Simulation summary

trigonal InGa4AlAs6 [P3m1, No. 156], -0.5% uniaxial strain along [0001] by GGA-PBEsol -> E_strain 0.266 meV per atom, uniaxial stress (tension positive) -0.670 GPa